Na3Li2SbO5 in C2/m by DFT (r2SCAN) => cell volume per atom 11.8 A^3/atom
trigonal thallium(I) fluoride (TlF) in P-3m1 by rev-vdW-DF2 => formation energy from the elements -1.74 eV/atom; vs measured: TlF (rhomb, Pbcm): formation enthalpy -1.687 eV/atom (298 K)